DFT results

unsupported (101) nanosheet comprising 8 cationic layers of orthorhombic Pca21-HfO2, polar axis c, with 1 H2O taken up on each face and 1 × (H⁺ taken off on the positive face and H⁺ added on the negative face) per 36 Å² cell by PBEsol on r²SCAN+rVV10 geometries (remark: not checked against measurements; sensitive to the arrangement of H) -> vacuum level at the polarization's positive face minus that at its negative face -0.22 eV